Compound & System & Theory & Remark & Result \\
\hline
amorphous phase of SiO2 & reaction Si-O + H2O → Si-OH + H-O of one molecule with one Si-O bond, one typical scissile bond of 1.63 Å in the bare host, first coordination shell of the Si to be attacked: 4 O, of the leaving O: 2 Si subtending 142° & r2SCAN+rVV10 & a learned potential made the glass & Bader atomic charge Q of the attacked silicon centre 3.28 e; Bader charge on the leaving O atom -1.63 e \\
Ir(111) surface with a 1/4 ML (2×2) oxygen overlayer in fcc hollow sites & O atom (in O2; bonded to O, and to Ir of the surface) of reacted O3 (split into O2 (on Ir) and O (on Ir)), adsorbate coverage of 0.98 per nm² & PBEsol ΔSCF on r2SCAN+rVV10 geometries & not checked against measurements; other products may be lower & core-level O 1s binding-energy shift (relative to O bonded to 2 O in gaseous O3, after adding the adsorbate-free surface's work function) -10.63 eV \\
amorphous In-Ga-Zn-O (In:Ga:Zn = 1:3:6) & Zn atom (bonded to 5 O; 2.65 Å from the defect) at an O vacancy holding one H (charge +1; as H on metal; the missing O was bonded to 1 Ga and 2 Zn; nearest metals Ga at 1.8 Å, Zn at 1.9 Å, Zn at 2.3 Å, Zn at 2.6 Å and Ga at 3.3 Å) & r2SCAN & such values missed their lab check; a learned potential made the glass & ⁶⁷Zn C_Q 23.7 MHz; EFG asymmetry parameter η 0.57 \\
gas-phase ion-pair formation e⁻ + SiH3(OEt) → SiH2(OEt)⁺ + H⁻ + e⁻ & - & r2SCAN-D4//ωB97X-D3(BJ) & not checked against measurements & thermochemical threshold at 0 K 10.08 eV \\
amorphous In-Ga-Zn oxide (In:Ga:Zn = 2:2:1) & O atom (bonded to 2 In and 1 Ga at 1.94 to 2.14 Å), defect-free, quenched sample 4 & r2SCAN with semicore states & such values missed their lab check; a learned potential made the glass & nuclear quadrupole coupling constant C_Q of ¹⁷O 4.81 MHz \\
gas-phase dissociative ionization e⁻ + CrMe → Cr + CH3⁺ + 2 e⁻ & - & r2SCAN-D4//ωB97X-D3(BJ) & not checked against measurements & thermochemical threshold at 0 K 11.98 eV \\
amorphous In-Ga-Zn-O (In:Ga:Zn = 1:2:1) & O atom (bonded to 1 In and 2 Ga at 1.84 to 2.08 Å), quenched, defect-free, sample ID 3 & LAK on r2SCAN geometries & such values missed their lab check; a learned potential made the glass & nuclear quadrupole coupling constant C_Q of ¹⁷O 6.27 MHz \\
surface decomposition of SiBr2Cl* to SiBrCl* + Br* on the Si termination of TaSi2(10-12) & - & RPBE//rev-vdW-DF2 & not checked against measurements & ΔrE for separately adsorbed species -0.33 eV \\
amorphous Al2O3 with 7.2 OH/nm² & reaction O-H* + MoO2Cl2 → O-MoO2Cl* + HCl at a full inhibitor layer of trichloro(propyl)silane (bound by Si(nPr)Cl3 + H* → SiC3H7Cl2* + HCl; 2.7 per nm²), less one molecule per cell,, 1.11 nm² supercell & rev-vdW-DF2//r2SCAN+rVV10 & not checked against measurements; one patch of a glass that a learned potential made; the slab has a lower form & energy change of reaction from isolated reactants to adsorbed products -0.74 eV; ΔE, separated reactants → separated products -0.26 eV \\
gas-phase reaction AlH(CH3)Cl → AlCl + CH4 & - & transition-state theory on PBE0-D3(BJ) with Lindemann falloff & the same calculation in ωB97M-V missed its lab check on main-group rates & log₁₀ of the unimolecular rate constant k_uni (s⁻¹) at 300 °C in 100 Pa of N2 -16.1 \\
pristine Ru(0001) & reaction Hf(OtBu)4 → Hf(OtBu)3* + OtBu* (Hf(OtBu)4 = tetrakis(tert-butoxo)hafnium) at a full inhibitor layer of acetic acid (bound by AcOH → C2H3O2* + ½ H2; 7.6 per nm²), less one molecule per cell,, 1.57 nm² slab cell, gas phase at 10 Pa & transition-state theory on optB88-vdW//r2SCAN+rVV10 & not checked against measurements; from a constrained structure, not a true saddle; with estimated vibrations & common logarithm of the forward reaction rate coefficient (per second, from the adsorbed state) at 250 °C -24.1 \\
aqueous [VO(O2)(H2O)4]⁺ & distorted pentagonal bipyramidal, singlet, ligand bound by 2 O; ligand, in any protonation state: peroxide & ωB97M-V/SMD//B3LYP-D4 with no outer waters & - & intrinsic atomic orbital partial charge on vanadium 1.41 e; IAO charge on the O2 ligand -0.72 e; average H2O ligand charge (IAO) 0.18 e; IAO atomic charge of the oxido ligand -0.43 e; most positive IAO partial charge among the hydrogen atoms 0.448 e \\